Calculated properties

Compound & Space group & System & Functional & Result \\
\hline
Ga$_{2}$NAs & P3m1 & biaxially strained by -0.5% in the (0001) plane & r2SCAN meta-GGA & ρλ product along [001] 99.01 10⁻¹⁶ Ω m²; E$_{strain}$ 0.523 meV/atom; mean in-plane stress σ$_{∥}$ (positive = tensile) -1.055 GPa \\
Cu$_{2}$Sb & P4/nmm & - & r2SCAN meta-GGA & ρλ product along [001] 14.29 10⁻¹⁶ Ω m² \\
BaLaGa$_{4}$ & P6/mmm & - & r2SCAN meta-GGA & ρλ product along [001] 590.1 10⁻¹⁶ Ω m² \\
Ti3Mo2 & I4/mmm & - & r2SCAN meta-GGA & ρλ product along [001] 8.247 10⁻¹⁶ Ω m² \\
CoPtGe2Si2 & R-3m & - & r2SCAN meta-GGA & ρλ product along [001] 22.70 10⁻¹⁶ Ω m² \\
BaPt$_{2}$Cu$_{3}$ & P6/mmm & - & r2SCAN meta-GGA & ρλ product along [001] 13.70 10⁻¹⁶ Ω m² \\
Nb$_{4}$VMo & P-3m1 & - & r2SCAN meta-GGA & ρλ product along [001] 6.016 10⁻¹⁶ Ω m² \\
TaNbTi$_{2}$C$_{2}$ & P3m1 & in the TaNbMo$_{2}$C$_{2}$ lattice & DFT (PBEsol) & ρλ product along [001] 9.036 10⁻¹⁶ Ω m² \\
LaCd$_{2}$SnGe & I4mm & in the LaAg$_{2}$SnGe lattice & r2SCAN meta-GGA & ρλ product along [001] 8.529 10⁻¹⁶ Ω m² \\
AgCdSn & I4mm & - & r2SCAN meta-GGA & ρλ product along [001] 11.03 10⁻¹⁶ Ω m² \\
Sc$_{3}$S$_{2}$ & R-3m & +1.2% [0001] uniaxial strain & DFT (PBEsol) & ρλ product along [001] 16.61 10⁻¹⁶ Ω m²; E$_{strain}$ 0.966 meV/atom; tension-positive uniaxial stress 1.380 GPa \\
InNi2Si2 & I4/mmm & on the lattice of MgNi2Si2 & r2SCAN meta-GGA & ρλ product along [001] 8.149 10⁻¹⁶ Ω m² \\
Ta$_{2}$Ru & P-3m1 & - & DFT (PBEsol) & ρλ product along [001] 12.14 10⁻¹⁶ Ω m² \\
SrPt$_{2}$Cu$_{3}$ & P6/mmm & - & r2SCAN meta-GGA & ρλ product along [001] 11.62 10⁻¹⁶ Ω m² \\
Au$_{3}$Al$_{2}$ & I4/mmm & - & r2SCAN meta-GGA & ρλ product along [001] 24.64 10⁻¹⁶ Ω m² \\
AgAuIn4 & P4/mmm & - & r2SCAN meta-GGA & ρλ product along [001] 11.36 10⁻¹⁶ Ω m² \\
Mg$_{2}$Sc$_{2}$Zr & I4/mmm & - & r2SCAN meta-GGA & ρλ product along [001] 41.20 10⁻¹⁶ Ω m² \\
LaAuZn$_{3}$ & I4mm & in the SrAuZn$_{3}$ lattice & r2SCAN meta-GGA & ρλ product along [001] 15.45 10⁻¹⁶ Ω m² \\
AlB2-type ScB$_{2}$ & - & - & r²SCAN+D3(BJ) & ρλ product along [001] 12.10 10⁻¹⁶ Ω m² \\
Co$_{2}$AgAl$_{3}$ & P4/mmm & - & vdW-DF2 & ρλ product along [001] 10.75 10⁻¹⁶ Ω m² \\
CuRh$_{2}$Pt & I4/mmm & - & r2SCAN meta-GGA & ρλ product along [001] 15.80 10⁻¹⁶ Ω m² \\
La2Rh3Zn & R-3m & - & r2SCAN meta-GGA & ρλ product along [001] 14.44 10⁻¹⁶ Ω m² \\
CdAg$_{3}$ & P-6m2 & - & DFT (PBEsol) & ρλ product along [001] 9.060 10⁻¹⁶ Ω m² \\
Ta2Co & I4/mcm & - & DFT (PBEsol) & ρλ product along [001] 12.59 10⁻¹⁶ Ω m² \\